DFT results

A two-dimensional (2D) nanosheet of ordered InTe₀.₅Se₀.₅ (uniaxially strained in-plane by -2%, normal to a shortest lattice vector) was studied in LDA (remark: doubtful), where its ionisation energy equals 5.26 eV.